Simulation summary

Q: What does DFT (r2SCAN) give for an additional B atom in a-W<sub>2</sub>N (in one cell, at the highest saddle of the easiest endless path, with nearby atoms W 2.03, W 2.11, N 2.31, W 2.41, W 2.53 Å away) (remark: a learned potential made the glass)?
A: The B Bader charge is -0.73 e, the partial atomic volume Ω_B (rough estimate) is 6.5 Å3 and the max. host atom displacement (W moves most) is 0.49 angstrom.